Formula; Space group; Functional; Result
La₃RuBr₃; I4₁32; r2SCAN+rVV10; "mean Bader charge on lanthanum atoms 1.44 e; mean Bader charge on ruthenium atoms -2.01 e; mean Bader charge on bromine atoms -0.77 e"
MgNi₆Sb; Pmm2; r2SCAN; "mean Bader charge on magnesium atoms 1.59 e; mean Bader charge on nickel atoms -0.31 e; mean Bader charge on antimony atoms 0.29 e"
MgZr3Ir4; R-3m; r2SCAN; "mean Bader charge on magnesium atoms 1.61 e; mean Bader charge on zirconium atoms 1.79 e; mean Bader charge on iridium atoms -1.75 e"
Mg3Rh3Ga; Cmmm; r2SCAN; "mean Bader charge on magnesium atoms 1.54 e; mean Bader charge on rhodium atoms -1.62 e; mean Bader charge on gallium atoms 0.25 e"
Sr₃Zn₃Ge₂; Cmcm; r2SCAN; "mean Bader charge on strontium atoms 1.36 e; mean Bader charge on zinc atoms -0.48 e; mean Bader charge on germanium atoms -1.32 e"
Y₂Pt₃AuGa₄; P4̄m2; r2SCAN; "mean Bader charge on yttrium atoms 1.84 e; mean Bader charge on platinum atoms -1.51 e; mean Bader charge on gold atoms -0.84 e; mean Bader charge on gallium atoms 0.42 e"
NaLi₂Bi₃S₆; C2/m; r2SCAN; "mean Bader charge on sodium atoms 0.86 e; mean Bader charge on lithium atoms 0.91 e; mean Bader charge on bismuth atoms 1.37 e; mean Bader charge on sulfur atoms -1.13 e"
Zr3Fe4Si4; Immm; r2SCAN; "mean Bader charge on zirconium atoms 1.55 e; mean Bader charge on iron atoms -0.23 e; mean Bader charge on silicon atoms -0.93 e"
Sr₃Y₄Te₈; C2/m; r2SCAN+rVV10; "mean Bader charge on strontium atoms 1.42 e; mean Bader charge on yttrium atoms 1.79 e; mean Bader charge on tellurium atoms -1.42 e"
C₂₀H₁₅N₂OP; P1̄; r2SCAN+rVV10; "mean Bader charge on carbon atoms -0.02 e; mean Bader charge on hydrogen atoms 0.08 e; mean Bader charge on phosphorus atoms 3.21 e; mean Bader charge on oxygen atoms -1.51 e; mean Bader charge on nitrogen atoms -1.25 e"
RbBiGe₂Cl₈; P1̄; r2SCAN+rVV10; "mean Bader charge on rubidium atoms 0.88 e; mean Bader charge on bismuth atoms 1.77 e; mean Bader charge on germanium atoms 1.19 e; mean Bader charge on chlorine atoms -0.63 e"
Ta3WMn8; P1; r2SCAN; "mean Bader charge on tantalum atoms 0.74 e; mean Bader charge on tungsten atoms -0.28 e; mean Bader charge on manganese atoms -0.24 e"
Sn₂O(CO₃); P2₁2₁2₁; r2SCAN; "mean Bader charge on tin atoms 1.44 e; mean Bader charge on carbon atoms 2.34 e; mean Bader charge on oxygen atoms -1.31 e"
TlPdSe; C2/m; r2SCAN+rVV10; "mean Bader charge on thallium atoms 0.42 e; mean Bader charge on palladium atoms -0.01 e; mean Bader charge on selenium atoms -0.41 e"
Ba₂PdAu₄Ga₃; P4̄m2; r2SCAN; "mean Bader charge on barium atoms 1.33 e; mean Bader charge on palladium atoms -0.34 e; mean Bader charge on gold atoms -0.85 e; mean Bader charge on gallium atoms 0.36 e"
Ag₂Ta₃TeS₆; Amm2; r2SCAN; "mean Bader charge on silver atoms 0.36 e; mean Bader charge on tantalum atoms 1.70 e; mean Bader charge on tellurium atoms 0.12 e; mean Bader charge on sulfur atoms -0.99 e"